Simulation summary

| Formula | Space group | System | Theory | Remark | Result |
|---|---|---|---|---|---|
| GdVO4 | P4/nbm | - | PBEsol | - | largest spin moment on one atom 6.885 μB |
| CaNi3Zn2 | P6/mmm | on the lattice of CaNi3Al2 | TASK | - | density of states within about 0.2 eV of the Fermi level 0.462 states/eV per atom; largest spin moment on one atom 0.049 μB |
| VAu | P4/nmm | - | r2SCAN | doubtful | mean Fermi velocity 3.635 10⁵ m/s |
| B2 AlIr | Pm-3m | +2.25% (110) biaxial strain, out-of-plane dimension fixed | M06-SX | - | calculated band gap 0.0 eV |
| BaSi6N8O | Imm2 | -3.6% (001) biaxial strain, out-of-plane dimension fixed | r2SCAN | - | energy relative to the unstrained cell 48.61 meV/atom; mean in-plane stress, positive in tension -19.13 GPa |
| gallium monochloride (GaCl) | Cmcm | uniaxial [001] strain of +1.6%, laterally clamped | r²SCAN+D3(BJ) | doubtful: it relaxed to a cell whose proportions differ from the given one's by over 8% | energy relative to the unstrained cell 1.067 meV/atom; uniaxial stress, positive in tension 1.354 GPa |
| TiZrSi2 | Pmc21 | - | HISS | doubtful: it includes the strain energy of another functional's geometry | energy relative to the Pmn21 structure 27.21 meV/atom |
| LaSnSbO6 | P312 | - | PBEsol | - | elastic constant C33 155.8 GPa; elastic constant C44 58.86 GPa; Poisson's ratio (Hill average) 0.322; longitudinal speed of sound in a polycrystal 5.826 km/s; transverse speed of sound in a polycrystal 2.988 km/s; elastic Debye temperature 411.3 K |